r2SCAN on HSE06 geometries predicts that the S_N–V_B pair in cubic boron nitride (charge +1, spin 1/2, about Cs symmetry, nucleus: B with 4 N at 1.54 to 1.56 Å, 1.54 Å from the atom with the most spin, mean of 2 alike) (remark: may be spin-contaminated; in a test radical the isotropic part was over 25% off the all-electron value) has an isotropic ¹¹B hyperfine coupling constant of -20.3 MHz and a ¹¹B anisotropic hyperfine constant b (A∥ = a + 2b) of 2.58 MHz. DFT-r2SCAN predicts that an In atom (neighbours O at 2.09, 2.14, 2.19 and 2.30 Å; H at 1.75 Å; nearest metal Zn at 3.22 Å; 1.75 Å from the defect) at an O vacancy holding two H (charge 0; as two H on metals; the missing O was bonded to 3 In; nearest metals In at 2.0 Å, In at 2.3 Å, In at 2.5 Å, Zn at 2.9 Å and In at 3.4 Å) in amorphous In-Zn oxide (In:Zn = 5:1) (remark: not checked against measurements; a learned potential made the glass; with the core hole its sign may differ) has an initial-state In 1s core-level binding energy shift relative to the In average in the defect-free film of 0.30 eV and an initial-state chemical shift of the In 1s XPS binding energy from the same atom's defect-free value of 0.24 eV. HSE06 on r2SCAN geometries predicts that an In atom (bonded to 6 O at 2.04 to 2.39 Å) in indium zinc oxide (amorphous, 2 In per 1 Zn) (quenched structure 3, no defects) (remark: such values missed their lab check, which had only other elements; a learned potential made the glass) has a ¹¹⁵In NQCC (C_Q) of -239 MHz. r2SCAN+rVV10//rev-vdW-DF2 gives the reaction Ir(EtCp)(chd)* → Ir(chd)* + (EtCp)* on Ir(111) precovered with 5.6 NH per nm² (1.61 nm² cell, chd: 1,3-cyclohexadiene) (remark: the same calculation in rev-vdW-DF2 missed its lab check on clean surfaces' barriers; counts from the reactant's rearranged layer; the top may be too high, as its layer is in a higher form than the reactant's; the search may have missed a lower arrangement of the layer; the path may rise further; only an estimate, as no saddle converged) a saddle-point energy with respect to the gaseous reactant of 0.60 eV. r2SCAN-D4/SMD//B3LYP-D4 with no outer waters gives the aqueous equilibrium [Sc(C3H2O4)(H2O)4]⁺ + C3H2O4²⁻ ⇌ [Sc(C3H2O4)2(H2O)2]⁻ + 2 H2O (ligand, in any protonation state: malonate) (remark: the same calculation in ωB97M-V/SMD missed its lab check; the method's mean absolute error on like measurements is 10.1 log units) a log K for binding at 25 °C of 17.5. DFT-r2SCAN gives a Ga atom (bonded to 4 O; 3.80 Å from the defect) at an O vacancy holding one H (charge -1; as H on metal; the missing O was bonded to 1 In and 2 Zn; nearest metals Zn at 1.8 Å, Zn at 2.0 Å, In at 2.1 Å, In at 3.3 Å and Ga at 3.4 Å) in amorphous In-Ga-Zn oxide (In:Ga:Zn = 3:1:2) (remark: such values missed their lab check; a learned potential made the glass; it may ionize in a larger cell; metals trap two of the electrons, and in HSE06 such forms are almost never as stable as charge +1) a quadrupole interaction constant C_Q of the ⁷¹Ga nucleus of 14.6 MHz and an asymmetry ηQ of the quadrupole coupling tensor of 0.74. DFT-r2SCAN predicts that the Al_Hf–Ta_Hf pair in m-hafnium oxide (q = 0) (remark: such values missed their lab check) has an O 1s binding energy shift relative to defect-free bulk in the initial-state approximation (single atom 1.0 Å from the defect centre) of 0.15 eV, an O 1s binding energy shift relative to defect-free bulk in the initial-state approximation (single atom 1.7 Å from the defect centre) of -0.20 eV, an O 1s binding energy shift relative to defect-free bulk in the initial-state approximation (single atom 2.4 Å from the defect centre) of -0.27 eV, an O 1s binding energy shift relative to defect-free bulk in the initial-state approximation (single atom 2.5 Å from the defect centre) of 0.54 eV, an O 1s binding energy shift relative to defect-free bulk in the initial-state approximation (single atom 2.7 Å from the defect centre) of -0.31 eV and an oxygen 1s initial-state core-level shift (CLS) in binding energy with respect to the pristine crystal, for the one atom with the lower value among 2 inequivalent types 2.9 Å from the center of the defect of -0.30 eV. DFT-r2SCAN predicts that an O atom (bonded to 1 In and 3 Zn; 3.37 Å from the defect) at an O vacancy (charge +2; the missing O was bonded to 2 In and 1 Zn; nearest metals In at 2.4 Å, In at 2.4 Å, Zn at 2.7 Å, Zn at 3.0 Å and Zn at 3.4 Å) in indium zinc oxide (amorphous, 1 In per 3 Zn) (remark: not checked against measurements; a learned potential made the glass; without the cell's charged background, about 0.2 eV higher per unit of positive charge; with the core hole its sign may differ) has an initial-state O 1s core-level binding energy shift relative to the O average in the defect-free film of 0.04 eV and an initial-state chemical shift of the O 1s XPS binding energy from the same atom's defect-free value of -0.02 eV. DFT-r2SCAN gives Ru on an interfacial Si site (coherent interface, C54 TiSi2(001) / O-terminated α-quartz SiO2(0001)) (area per solute 0.59 nm², commensurate at 1:1 surface cells, twist angle of 0.1°, in-plane strains of -2.9% and -3.4% in SiO2, lattice axes labelled a < b < c) (remark: not checked against measurements; an idealized interface, with no sites tried inside the SiO2) an impurity segregation energy at the most favourable site with respect to a substitutional lattice site in bulk TiSi2 (negative = exothermic) of -1.96 eV. DFT-r2SCAN gives interstitial germanium diffusion in RuSi (ruthenium monosilicide) in Pm-3m (remark: not checked against measurements) a migration energy in the (100) plane of 0.84 eV, an Em (3D) of 0.85 eV, a formation energy of the highest transition state for Ge migration, referenced to bulk Ge of 8.53 eV, a true interstitial energy above the ground-state configuration on a host lattice site of 0.54 eV and a migration barrier for purely interstitial diffusion, without occupying a host lattice site of 0.40 eV. r2SCAN + T-matrix and Boltzmann transport gives the point defect Si_Zr in baddeleyite (zirconia) (neutral, Si relaxed off-center, directionally averaged) (remark: this method missed its lab check; the host's anharmonic force constants fit less well than usual) a concentration of defects at which the phonon thermal conductivity at 300 K falls by 10% of 3.9e+19 cm⁻³ and a concentration of defects at which the phonon thermal conductivity at 300 K falls by 50% of 6.2e+20 cm⁻³. B2GP-PLYP-D3(BJ)//ωB97X-D3(BJ) gives the gas-phase dissociation S(NHMe)(NEtMe) → S(NHMe) + NEtMe (remark: not checked against measurements) a bond cleavage energy at 0 K of 2.04 eV. DFT-r2SCAN predicts that the S_O–V_Ga pair in beta-gallium oxide in C2/m (CN(Ga site) = 4 O at 1.84 Å on average, CN(O site) = 3 Ga at 1.91 Å on average, total moment 0 μ_B in the -1 charge state and 1 μ_B in the -2 charge state, using the metastable structure of the -1 charge state) (remark: the same atoms are lower as another defect; one charge is never the lowest (negative U)) has a mass-weighted displacement ΔQ between charge states -1 and -2 of 4.74 amu^½ Å and a largest atomic displacement between the -1 and -2 charge states of 0.74 Å. DFT-PBEsol gives off-center substitutional O at the Ni site in NiSi (nickel monosilicide) in Pnma (remark: not checked against measurements) a formation energy relative to the most stable O site in the extreme Ni-rich limit, where a native defect has zero formation energy of 0.30 eV. HSE06 on r2SCAN geometries gives cleavage through a sheet of interstitial Fe in the (111) plane of Si in Fd-3m (1.95 Fe per nm² or 1 per 4 primitive cells of the plane, neutral cell, cut between atomic planes 2.36 Å apart) (remark: not checked against measurements; may depend on the slab's thickness; less certain, as the guest may lift the face's reconstruction) a relative change in relaxed work of separation with respect to the pure crystal of -12.1 % and a relaxed W_sep (total for the two surfaces) of 2.69 J m⁻². r2SCAN+rVV10 gives atomic H adsorbed on bare diamond(100), with symmetric dimers (2×1) (0.99/nm² coverage) an adsorbate-induced shift of the vacuum level of -0.19 eV. PBEsol ΔSCF on r2SCAN geometries predicts that an added N atom (bonded to 1 W at 1.90 Å and 2 Zr at 2.11 Å; 1.8 Å into the orthorhombic Hf0.5Zr0.5O2 from the electrode's outer plane that the polarization points away from) at N on O's site (1.8 Å into the orthorhombic Hf0.5Zr0.5O2 from the electrode's outer plane that the polarization points away from) in a stack of W(001)/orthorhombic Hf0.5Zr0.5O2/W(001) stack (remark: atoms' shifts narrowly missed their lab check; one small model of the interface; the oxide's binding energies are probably too high) has a N 1s XPS peak position in binding energy (EF = 0, calibrated to one measured peak) of 396.35 eV. ωB97X-D3(BJ) gives the gas-phase insertion pathway from SiH2I2 + GeH2 to GeH3SiHI2 a length of the reacting Si–H bond in the first reactant of 1.48 Å, a Mayer bond order in reactant 1 of the Si–H bond involved in the reaction of 0.94 and a first reactant's Hirshfeld charge on silicon of 0.24 e. r2SCAN+rVV10 predicts that a free-standing (001) film of 6 cation layers cut from polar orthorhombic (Pca21) Hf0.5Zr0.5O2 (polar axis c, Hf and Zr in alternate planes, bare, faces named by its polarization as cut) (remark: not checked against measurements; the film left that phase as it relaxed, and what it became depends on the search) has an excess normal force per unit width per face along the 5.04 Å cell edge (positive in tension) of 0.96 N/m, an excess in-plane normal force per unit width per face perpendicular to the 5.04 Å cell edge (positive in tension) of 4.57 N/m and an absolute in-plane excess shear stress per surface parallel to the 5.04 Å cell edge of 5.54 N/m. DFT-r2SCAN gives the point defect Ti_Zn in ZnTe (zinc telluride) (ground-state configuration in each charge state) (remark: not checked against measurements) a donor level (+1/0) above Ev of 0.53 eV, a pressure coefficient of ε(+1/0) − EV of -14 meV/GPa and a d(EC − ET)/dp, +1/0 level of 115 meV/GPa. LAK on r2SCAN geometries gives a Ga atom (bonded to 5 O; to 4 O without the defect; 2.23 Å from the defect) at interstitial H (charge -1; as a hydroxyl; nearest metals Ga at 2.2 Å, Ga at 2.3 Å, Ga at 2.3 Å, Ga at 2.6 Å and Ga at 2.7 Å) in indium gallium oxide (amorphous, 1 In per 5 Ga) (remark: such values missed their lab check; a learned potential made the glass; metals trap two of the electrons, and in HSE06 such forms are almost never as stable as charge +1; includes a lasting rearrangement of the glass) a quadrupole interaction constant C_Q of the ⁷¹Ga nucleus of -25.6 MHz. DFT-r2SCAN gives an O atom (neighbours Ga at 1.88 Å (which has 3 O), In at 2.07 Å (5 O), In at 2.10 Å (6 O); 2.94 Å from the defect) at an O vacancy (charge 0; the missing O was bonded to 2 In, 1 Ga and 1 Zn; nearest metals Ga at 1.4 Å, In at 2.0 Å, In at 2.2 Å, Zn at 2.6 Å and Ga at 3.2 Å) in amorphous indium gallium zinc oxide with an atomic ratio of In:Ga:Zn = 3:1:1 (remark: such values missed their lab check; a learned potential made the glass; it may ionize in a larger cell) a ¹⁷O quadrupolar coupling constant C_Q of 4.89 MHz and an asymmetry ηQ of the quadrupole coupling tensor of 0.15. DFT-r2SCAN predicts that a Ga atom (bonded to 5 O; 2.59 Å from the defect) at an O vacancy holding two H (charge +2; as one H on metal and a hydroxyl; the missing O was bonded to 3 Ga and 1 Zn; nearest metals Ga at 1.8 Å, Ga at 2.0 Å, Ga at 2.4 Å, Zn at 2.7 Å and Ga at 3.5 Å) in amorphous In-Ga-Zn oxide (In:Ga:Zn = 1:4:1) (remark: not checked against measurements; a learned potential made the glass; without the cell's charged background, about 0.2 eV higher per unit of positive charge; with the core hole its sign may differ) has an initial-state Ga 1s core-level binding energy shift relative to the Ga average in the defect-free film of 0.23 eV and an initial-state chemical shift of the Ga 1s XPS binding energy from the same atom's defect-free value of 0.40 eV. harmonic transition-state theory on RPBE//rev-vdW-DF2 predicts that Hf(HBr)(NH)Br3* dissociation into Hf(NH)Br3* and HBr* on the Hf/N-terminated HfN(100) surface (remark: freeing the products takes more than this barrier; only an estimate, as no saddle converged; a reactant or product has no intact minimum) has a decadic logarithm of the forward rate coefficient in s⁻¹ at 200 °C of 11.7, a decadic logarithm of the forward rate coefficient in s⁻¹ at 300 °C of 11.8 and a decadic logarithm of the forward rate coefficient in s⁻¹ at 400 °C of 11.9. DFT-r2SCAN gives the point defect Pd_W in WSi2 (tungsten disilicide) in I4/mmm a Bader charge on Pd of -0.59 e, a μ(Pd) of 0 μ_B, a relaxation volume of 2.7 Å3, a minimum Pd-Si distance of 2.63 Å and a minimum Pd-W distance of 3.23 Å. harmonic transition-state theory on rev-vdW-DF2 gives Al(CH3CH(CH2)CH3)I(ads) → Al(CH3CH(CH2)CH3)(ads) + I(ads) on D0₂₃ ZrAl3(110) (Al-terminated) (remark: this method missed its lab check on barriers) a decadic logarithm of the forward rate coefficient in s⁻¹ at 200 °C of 12.1, a decadic logarithm of the forward rate coefficient in s⁻¹ at 300 °C of 12.2, a decadic logarithm of the forward rate coefficient in s⁻¹ at 400 °C of 12.2 and a log10 of the site-normalized backward rate constant in s⁻¹ at unit coverages, 300 °C of 11.8. r2SCAN on HSE06 geometries predicts that the point defect Ti_Hf in hafnon (hafnium silicate) (charge -1, spin 1/2, about D2d symmetry, nucleus: Si with 4 O at 1.61 to 1.63 Å, 2.97 Å from the atom with the most spin, mean of 2 alike) has a net spin within the atom's Voronoi cell of 0.000 electrons. DFT-r2SCAN predicts that TiAl in P4/mmm (L10 structure, in shear on (001) along [100], other stresses relaxed) (remark: run without spin, though a magnetic state lies lower at the highest stress; past the first instability in r2SCAN) has a strain perpendicular to the slip plane at a shear strain of 21% of 6.6 %, a strain perpendicular to the slip plane at a shear strain of 22% of 7.1 %, a strain perpendicular to the slip plane at a shear strain of 22.8% of 7.5 % and a strain perpendicular to the slip plane at a shear strain of 23.6% of 8.0 %. DFT-HSE06 predicts that an O vacancy near the interface of HfO2/SiO2 on Si(110) (0.8 Å into the amorphous SiO2 from interface 1, the upper (110) face of Si against SiO2, at a site bonded to 2 Si) (remark: one site in one model) has a net spin moment, q = 0 of 0.00 μ_B and a shortest Si–Si internuclear distance across the vacancy with defect charge q = 0 of 2.51 Å. DFT-HSE06 predicts that Pca2_1 HfO2:Sr with 3.12% Sr on the cation sublattice and 1.56% compensating plus 1.56% uncompensated V_O on the O sublattice (no applied stress, one SQS realization with cell contents Hf31SrO62) (remark: not checked against measurements) has a mean strain-clamped static permittivity, electronic plus ionic of 21.1, a mean electronic dielectric constant of 4.50, a clamped static relative permittivity along a (long axis) of 18.7, a static dielectric constant along b at fixed strain of 22.3 and a κ along the polar axis c (static, fixed strain) of 22.4. DFT-PBEsol predicts that Cl migration by the interstitial mechanism in zinc-blende InP in F-43m (path: the lowest for long-range travel, charge -1) (remark: the same calculation in r2SCAN missed its lab check) has a lowest eigenvalue of the saddle-point elastic dipole tensor relative to the orientation-averaged ground state (positive for lattice expansion) of -2.0 eV, an intermediate principal component of the activation elastic dipole, saddle point minus orientation-averaged ground state (positive if it expands the crystal) of -0.6 eV and a highest principal value of the activation elastic dipole tensor (saddle point minus orientation-averaged ground state, positive for expansion) of 6.3 eV. optB88-vdW//rev-vdW-DF2 gives the CHNH* → CH* + NH* step on a mixed Al/Ni-terminated NiAl(110) slab carrying 5.3 co-adsorbed Al(CH3) per nm² (slab area 0.94 × 10⁻¹⁴ cm² per cell) (remark: the same calculation in rev-vdW-DF2 missed its lab check on clean surfaces' barriers) an intrinsic activation energy of the surface step, from the adsorbed reactant of 1.24 eV and a transition-state destabilisation relative to the clean surface, both energies referenced to the gas (positive = less stable) of 0.44 eV.